beta-Ga2O3, (100)-oriented surface, 17.7 Å film by DFT (LDA) => surface formation energy 0.8 J/m²
ZnHgCdTe3 [P3m1], (11-20)-oriented surface, 6.7 Å film by DFT-PBEsol => surface formation energy 0.3 J/m²
Ti4HfN5 [Immm], (001)-oriented surface, 7.6 Å film by DFT-PBE => surface formation energy 2.6 J/m²
TeO3 [Pnma], (100) surface, 13.2 Å film by SevenNet-l3i5 (machine-learned potential) => surface formation energy 0.9 J/m²
Hg4MgS5 [R3m], (11-20)-oriented surface, 8.4 Å film by PET-OMAD-S (machine-learned potential) => surface formation energy 0.3 J/m²
γ-SnF2 [P41212], (001) surface, 6.1 Å film by DFT-PBEsol => surface formation energy 0.4 J/m²
GeZrO4 [Cmmm], (010) surface, 10.0 Å film by PET-OMAD-S (machine-learned potential) => surface formation energy 1.3 J/m²
ZrSrO2 [R3m], (11-20)-oriented surface, 3.6 Å film by DFT (LDA) => surface formation energy 0.7 J/m²
Al2Tl2AuCo [R-3m], (11-20)-oriented surface, 4.2 Å film by DFT-PBEsol (remark: doubtful: it includes the strain energy of another functional's geometry) => surface formation energy 1.1 J/m²
zinc-blende ZnSe [F-43m], (110)-oriented surface, 6.1 Å film by DFT-PBE => surface formation energy 0.3 J/m²; vs lab value: surface energy = 0.6 J/m² ((110) face, fracture energy, fracture experiments)
CuAg [P4/nmm], (110)-oriented surface, 7.9 Å film by rev-vdW-DF2 (remark: doubtful: it includes the strain energy of another functional's geometry) => surface formation energy 1.3 J/m²
Pt2Si [I4/mmm], (100) surface, 3.9 Å film by MACE-MPA-0 (machine-learned potential) (remark: doubtful) => surface formation energy 1.3 J/m²
InGaN2 [Cm], (010) surface, 8.4 Å film by DFT-PBEsol => surface formation energy 1.5 J/m²
MgZn2-type Ru2Zr, (10-10)-oriented surface, 8.9 Å film by SevenNet-0 (machine-learned potential) => surface formation energy 2.0 J/m²
Si2CN4 [Aea2], (100)-oriented surface, 5.5 Å film by MACE-MPA-0 (machine-learned potential) => surface formation energy 1.2 J/m²
GeSc2Se2Te2 [Imm2], (100) surface, 8.3 Å film by DFT (LDA) => surface formation energy 0.4 J/m²